- ferroelectric orthorhombic hafnium oxide, Si(Hf), charge -1, spin 1/2, about C1 symmetry, nucleus: Hf with 7 O at 2.10 to 2.25 Å, 3.28 Å from the atom with the most spin: DD-PBE0 on HSE06 geometries (remark: the electron may be partly the host's own; the isotropic part lacks core polarization) isotropic hyperfine coupling constant of ¹⁷⁷Hf 11.0 MHz, ¹⁷⁷Hf dipolar HFC A_dip (A∥ = A_iso + 2A_dip) 0.81 MHz